Computed values

With r²SCAN with half a core hole, we obtain for an O atom (neighbours Ga at 1.82 Å (which has 4 O), Zn at 1.88 Å (4 O), In at 2.16 Å (5 O)) in amorphous InGaZnO4 of low density (5.24 g/cm³) (defect-free, quenched sample 7, 1 eV broadening, energy scale calibrated to ZnO's measured peak) (remark: such values missed their lab check; a learned potential made the glass) an O K-edge XANES onset energy at σ = 0.25 Mb of 531.97 eV, an intensity-weighted mean energy of the O K-edge absorption (528–548 eV) of 539.11 eV, an energy position of peak 1 of 4 in the O K-edge X-ray absorption near-edge structure of 534.2 eV, an energy of the 2nd of 4 maxima in the oxygen K-edge X-ray absorption spectrum of 539.6 eV, an O K-edge XAS peak energy E_peak (3rd of 4) of 541.3 eV and an O K-edge XAS peak position (4th of 4 peaks) of 545.6 eV.
With r²SCAN with a full core hole, we obtain for an O atom (of a hydroxyl; neighbours Ga at 1.87 Å (which has 4 O), Ga at 2.06 Å (5 O); H at 0.972 Å; 0.97 Å from the defect) at interstitial H (charge +1; as a hydroxyl; nearest metals Ga at 2.4 Å, Ga at 2.5 Å, Ga at 2.6 Å, Ga at 2.8 Å and Ga at 3.1 Å) in indium gallium oxide (amorphous, 1 In per 5 Ga) (1 eV broadening, energy scale calibrated to ZnO's measured peak) (remark: such values missed their lab check; a learned potential made the glass; includes a lasting rearrangement of the glass) an O K-edge XANES onset energy at σ = 0.25 Mb of 534.15 eV, an intensity-weighted mean energy of the O K-edge absorption (528–548 eV) of 539.60 eV, an energy position of peak 1 of 3 in the O K-edge X-ray absorption near-edge structure of 537.1 eV, an energy of the 2nd of 3 maxima in the oxygen K-edge X-ray absorption spectrum of 539.5 eV and an O K-edge XAS peak energy E_peak (3rd of 3) of 547.0 eV.